Computed values

We ran rev-vdW-DF2 on Ag in place of one Si atom 2.7 Å below the Si-terminated hexagonal MoSi2(10-11) surface (remark: this method missed its lab check on pure metals) and found that its Ag_Si defect formation energy with chemical potentials from solid Ag and solid Si is 2.22 eV and its energy change on moving the impurity to this site from an equivalent site 4.5 Å below the surface is -0.20 eV.
We ran RPBE on rescaled rev-vdW-DF2 geometries on S in place of one Ti atom 5.1 Å below the Si/Ti-terminated Ti5Si3(0001) surface (S relaxes off the site) (remark: the same calculation in rev-vdW-DF2 missed its lab check on pure metals) and found that its substitutional formation energy E_f (μ_S from gaseous H2S minus H2, μ_Ti from bulk solid Ti) is 0.84 eV.
When Zr_Si in IrSi(011) (Si-terminated, top-plane site) (shortest axis b, longest axis c) is calculated with rev-vdW-DF2 (remark: this method missed its lab check on pure metals), the Zr_Si defect formation energy with chemical potentials from solid Zr and solid Si is -0.15 eV.
When a single Zr-for-Ti substitution 0.4 Å under the mixed Si–Ti termination of TiSi(210) (b < c < a setting) is calculated with rev-vdW-DF2 (remark: this method missed its lab check on pure metals), the Zr_Ti defect formation energy with chemical potentials from solid Zr and solid Ti is -0.10 eV and the energy change on moving the impurity to this site from an equivalent site 5.1 Å below the surface is -0.07 eV.
When a single Sc-for-Ti substitution 1.0 Å under the terminating Si plane of C54 TiSi2(111) (unit cell with a < b < c) is calculated with BEEF-vdW on rescaled rev-vdW-DF2 geometries (remark: the same calculation in rev-vdW-DF2 missed its lab check on pure metals; the clean surface is partly reconstructed), the Sc_Ti defect formation energy with chemical potentials from solid Sc and solid Ti is 0.12 eV and the energy change on moving the impurity to this site from an equivalent site 4.7 Å below the surface is -0.60 eV.
We ran RPBE on rescaled rev-vdW-DF2 geometries on one Pt atom filling a single Zr vacancy 4.3 Å beneath the Si-terminated (021) facet of ZrSi2 (setting with b > a > c) (remark: the same calculation in rev-vdW-DF2 missed its lab check on pure metals) and found that its Pt_Zr defect formation energy with chemical potentials from solid Pt and solid Zr is 2.77 eV and its energy change on moving the impurity to this site from an equivalent site 4.6 Å below the surface is 0.21 eV.
We ran BEEF-vdW on rescaled rev-vdW-DF2 geometries on scandium replacing one host atom in the outermost plane of the palladium (111) surface (remark: the same calculation in rev-vdW-DF2 missed its lab check on pure metals) and found that its Sc_Pd defect formation energy with chemical potentials from solid Sc and solid Pd is -3.41 eV and its energy change on moving the impurity to this site from an equivalent site 4.5 Å below the surface is 0.35 eV.
When Sb in place of one Ru atom in the top plane of the Al/Ru-terminated RuAl(110) surface is calculated with RPBE on rescaled rev-vdW-DF2 geometries (remark: the same calculation in rev-vdW-DF2 missed its lab check on pure metals), the E_form(Sb_Ru) with respect to SbH3(g) − 3/2 H2(g) and solid Ru is -1.76 eV and the energy change on moving the impurity to this site from an equivalent site 4.2 Å below the surface is -2.51 eV.
When a single Mg impurity on a subsurface Ni site 5.2 Å deep in ferromagnetic Ni(100) is calculated with BEEF-vdW on rescaled rev-vdW-DF2 geometries (remark: the same calculation in rev-vdW-DF2 missed its lab check on pure metals), the reaction energy for substituting Mg for Ni, consuming solid Mg and forming ferromagnetic solid Ni is -0.21 eV.
We ran rev-vdW-DF2 on one Nb atom filling a single Ti vacancy 4.0 Å beneath the Al-terminated (110) facet of Al3Ti (remark: this method missed its lab check on pure metals) and found that its Nb_Ti defect formation energy with chemical potentials from solid Nb and solid Ti is -0.06 eV.
When substitutional Sc at a lattice site 2.3 Å below the stepped Mo(321) surface is calculated with BEEF-vdW on rescaled rev-vdW-DF2 geometries (remark: the same calculation in rev-vdW-DF2 missed its lab check on pure metals), the Sc_Mo defect formation energy with chemical potentials from solid Sc and solid Mo is -0.15 eV and the energy change on moving the impurity to this site from an equivalent site 4.0 Å below the surface is -0.01 eV.
We ran rev-vdW-DF2 on one B-for-Al substitution 5.7 Å deep in NiAl(100) with Al termination (remark: this method missed its lab check on pure metals; the clean slab may be magnetic) and found that its E_form(B_Al) with respect to BH3(g) − 3/2 H2(g) and solid Al is 1.06 eV.
We ran PBEsol on r²SCAN geometries on an V atom occupying an W site in amorphous W50Si20N30 (site average) (remark: not checked against measurements; a learned potential made the glass) and found that its E_sub with μ_V and μ_W set to the bulk elements is -1.05 eV.
When La-for-Ta substitution in amorphous Ta50N32O18 (site average) is calculated with r2SCAN (remark: not checked against measurements; a learned potential made the glass), the E_sub with μ_La and μ_Ta set to the bulk elements is 1.20 eV.
We ran RPBE on rescaled rev-vdW-DF2 geometries on substitutional W on a top-layer N site of the TiN(100) surface (W moves off-site on relaxation) (remark: the same calculation in rev-vdW-DF2 missed its lab check on pure metals) and found that its substitution energy of W for N, W from solid W, N returned to gaseous NH3 minus 3/2 H2 is 5.20 eV and its energy change on moving the impurity to this site from an equivalent site 4.3 Å below the surface is -4.87 eV.
When Zr_Si in TaSi2(10-12) (Si-terminated, top-plane site) is calculated with rev-vdW-DF2 (remark: this method missed its lab check on pure metals), the Zr_Si defect formation energy with chemical potentials from solid Zr and solid Si is 0.87 eV and the energy change on moving the impurity to this site from an equivalent site 4.2 Å below the surface is -0.84 eV.
When Sn-for-Mo substitution in amorphous MoN (site average) is calculated with r2SCAN (remark: not checked against measurements; a learned potential made the glass), the E_sub with μ_Sn and μ_Mo set to the bulk elements is 2.79 eV.
We ran r²SCAN+rVV10 on rescaled rev-vdW-DF2 geometries on one Pd-for-Si substitution 3.0 Å deep in NiSi2(111) with Si termination (remark: the same calculation in rev-vdW-DF2 missed its lab check on pure metals) and found that its Pd_Si defect formation energy with chemical potentials from solid Pd and solid Si is -0.28 eV and its energy change on moving the impurity to this site from an equivalent site 4.6 Å below the surface is 0.15 eV.
When Ta on Ti's site in amorphous Ti35Al15N50 (mean over sites) is calculated with RPBE on r²SCAN geometries (remark: not checked against measurements; a learned potential made the glass), the E_sub with μ_Ta and μ_Ti set to the bulk elements is 1.13 eV.
When Ga in place of one Si atom 1.9 Å below the Co/Si-terminated CoSi2(110) surface is calculated with BEEF-vdW on rescaled rev-vdW-DF2 geometries (remark: the same calculation in rev-vdW-DF2 missed its lab check on pure metals), the E_form(Ga_Si) with respect to GaH3(g) − 3/2 H2(g) and solid Si is -0.69 eV and the energy change on moving the impurity to this site from an equivalent site 3.8 Å below the surface is 0.04 eV.
We ran r2SCAN on Ta on Ti's site in amorphous Ru50Ti50 (mean over sites) (remark: not checked against measurements; a learned potential made the glass; only 1 site gave a value) and found that its E_sub with μ_Ta and μ_Ti set to the bulk elements is 0.45 eV.
When Ga_Ta in ε-TaN(10-11) (N termination, site depth 0.9 Å) is calculated with BEEF-vdW on rescaled rev-vdW-DF2 geometries (remark: the same calculation in rev-vdW-DF2 missed its lab check on pure metals; metastable, as a structure with a displaced host atom lies lower), the E_form(Ga_Ta) with respect to GaH3(g) − 3/2 H2(g) and solid Ta is 0.91 eV and the energy change on moving the impurity to this site from an equivalent site 3.3 Å below the surface is -1.07 eV.
When Ge-for-Ta substitution in amorphous Ta4N (site average) is calculated with PBEsol on r²SCAN geometries (remark: not checked against measurements; a learned potential made the glass), the E_sub with μ_Ge and μ_Ta set to the bulk elements is 0.45 eV.
When Sc-doped stepped Ru(10-15) (one substitutional dopant in the top plane) is calculated with rev-vdW-DF2 (remark: this method missed its lab check on pure metals), the Sc_Ru defect formation energy with chemical potentials from solid Sc and solid Ru is -2.18 eV and the energy change on moving the impurity to this site from an equivalent site 3.9 Å below the surface is -1.63 eV.
We ran BEEF-vdW on rescaled rev-vdW-DF2 geometries on a single Nb-for-Si substitution 5.0 Å under the mixed Ni–Si termination of NiSi(010) (shortest axis b, longest axis c) (remark: the same calculation in rev-vdW-DF2 missed its lab check on pure metals) and found that its Nb_Si defect formation energy with chemical potentials from solid Nb and solid Si is 1.87 eV.
When Zr on Ru's site in amorphous Ru80P20 (mean over sites) is calculated with r2SCAN (remark: not checked against measurements; a learned potential made the glass), the E_sub with μ_Zr and μ_Ru set to the bulk elements is -1.65 eV.
When Li on Ni's site in amorphous Ni50Ta50 (mean over sites) is calculated with PBEsol on r²SCAN geometries (remark: not checked against measurements; a learned potential made the glass; only 2 sites gave a value), the E_sub with μ_Li and μ_Ni set to the bulk elements is 1.37 eV.
We ran BEEF-vdW on rescaled rev-vdW-DF2 geometries on one Sc atom filling a single Mo vacancy 2.4 Å beneath the Si-terminated (110) facet of Mo3Si (remark: the same calculation in rev-vdW-DF2 missed its lab check on pure metals) and found that its Sc_Mo defect formation energy with chemical potentials from solid Sc and solid Mo is 0.27 eV and its energy change on moving the impurity to this site from an equivalent site 4.1 Å below the surface is 0.29 eV.
We ran r²SCAN+rVV10 on rescaled rev-vdW-DF2 geometries on a single Ir-for-Rh substitution 4.3 Å under the mixed Al–Rh termination of RhAl(110) (remark: the same calculation in rev-vdW-DF2 missed its lab check on pure metals; run without spin, though it may be magnetic) and found that its Ir_Rh defect formation energy with chemical potentials from solid Ir and solid Rh is 0.19 eV.
When Pd_Si in PtSi(011) (Si-terminated, top-plane site) (shortest axis b, longest axis c) is calculated with r²SCAN+rVV10 on rescaled rev-vdW-DF2 geometries (remark: the same calculation in rev-vdW-DF2 missed its lab check on pure metals), the Pd_Si defect formation energy with chemical potentials from solid Pd and solid Si is 0.79 eV and the energy change on moving the impurity to this site from an equivalent site 5.1 Å below the surface is -0.17 eV.
We ran RPBE on r²SCAN geometries on P on Ta's site in amorphous Cu50Ta50 (mean over sites) (remark: not checked against measurements; a learned potential made the glass; only 2 sites gave a value) and found that its E_sub with μ_P and μ_Ta set to the bulk elements is -0.88 eV.
We ran rev-vdW-DF2 on Pd in place of one Rh atom 1.2 Å below the Rh(110) surface (remark: this method missed its lab check on pure metals) and found that its Pd_Rh defect formation energy with chemical potentials from solid Pd and solid Rh is 0.20 eV and its energy change on moving the impurity to this site from an equivalent site 5.2 Å below the surface is -0.09 eV.